Computed values

When Al2CoRu (Fm-3m) is calculated with PBEsol with the coupling to phonons, the Sommerfeld coefficient γ is 6.29 mJ/(mol K²).

We ran PBEsol with the coupling to phonons on BiNb6Ta (Pm-3) and found that its Sommerfeld coefficient γ is 11.39 mJ/(mol K²).